Calculated properties

compound & symmetry & functional & unscreened free-carrier plasma energy ħω_p [eV] & minimum Drude plasma frequency over polarization directions [eV] & energy of the lowest plasmon mode [eV] & −ε′/ε″ (633 nm) & solar absorptance of an opaque sample [%] & fraction of daylight transmitted by a 10-nm-thick film [%] \\
\hline
Au$_2$HfGa & No. 139 & r²SCAN & 5.80 & 5.29 & 13.55 & 0.25 & 37 & 22 \\
Nb$_{14}$WMo & No. 65 & r²SCAN & 6.87 & 5.97 & 10.64 & 0.13 & 31 & 19 \\